Simulation summary

We ran DFT-HSE06 on InTl2K3O6 (space group C2/m, monoclinic) and found that its calculated energy band gap is 2.4 eV.

We ran DFT-r2SCAN on Ta2CuO6 (space group Pmmm, orthorhombic) and found that its calculated energy band gap is 1.1 eV. In the lab, Ta2CuO6 (phase not stated) shows a band gap of 2.4 eV (approximate).

We ran DFT-HSE06 on CuNiP (space group P4/nmm, tetragonal) and found that its calculated energy band gap is 0.0 eV.

We ran DFT-HSE06 on SnAc2Cl2 (space group P-3m1, trigonal) and found that its calculated energy band gap is 0.9 eV.

When TiCuRbSe2S (space group Cmcm, orthorhombic) is calculated with DFT-r2SCAN, the calculated energy band gap is 0.0 eV.

When RhCo3S6 (space group R-3, rhombohedral) is calculated with DFT-r2SCAN, the calculated energy band gap is 0.1 eV.

We ran DFT-HSE06 on ZnMg2O3 (space group Cc, monoclinic) and found that its calculated energy band gap is 4.2 eV.

When Cu3Pd12Cr (space group P4/mmm, tetragonal) is calculated with DFT-r2SCAN, the calculated energy band gap is 0.0 eV.

When CeRb2CsF6 (space group P2_1/c, monoclinic) is calculated with DFT-HSE06, the calculated energy band gap is 3.6 eV.

When C18H8F16I2N4 (space group P-1) is calculated with DFT-HSE06, the calculated energy band gap is 3.2 eV.

We ran DFT-HSE06 on AuCoNa2O4 (space group Amm2, orthorhombic) and found that its calculated energy band gap is 3.5 eV.

We ran DFT-HSE06 on Cu2PtFe (space group I4/mmm, tetragonal) and found that its calculated energy band gap is 0.0 eV.

We ran DFT-HSE06 on HfHg3S2Cl6 (space group P2_1/c, monoclinic) and found that its calculated energy band gap is 4.0 eV.

When CoFe6Ge (space group P4/mmm, tetragonal) is calculated with DFT-r2SCAN, the calculated energy band gap is 0.0 eV.

We ran DFT-HSE06 on Rb2PdBr2Cl2 (space group Pmm2) and found that its calculated energy band gap is 2.9 eV.

When AlCaRbTe3 (space group Cmcm, orthorhombic) is calculated with r2SCAN+rVV10, the calculated energy band gap is 1.6 eV.

We ran DFT-r2SCAN on Zn3Co2Hf3 (space group P-62m, hexagonal) and found that its calculated energy band gap is 0.0 eV.

When SnCs6Cl8 (space group R-3, rhombohedral) is calculated with DFT-HSE06, the calculated energy band gap is 4.7 eV.

We ran DFT-HSE06 on MnPo2O6 (space group P2_1/c, monoclinic) and found that its calculated energy band gap is 3.3 eV.

We ran DFT-r2SCAN on Ga4CuNiSc2 (space group Amm2, orthorhombic) and found that its calculated energy band gap is 0.0 eV.

We ran DFT-HSE06 on USbS4 (space group P2/m, monoclinic) and found that its calculated energy band gap is 1.6 eV.

When U3MgK4N8 (space group R-3m, rhombohedral) is calculated with DFT-r2SCAN, the calculated energy band gap is 1.4 eV.

When RbCmW2O8 (space group C2/c) is calculated with DFT-r2SCAN, the calculated energy band gap is 3.5 eV.

We ran DFT-HSE06 on Mn3Li2F8 (space group P-1, triclinic) and found that its calculated energy band gap is 5.0 eV.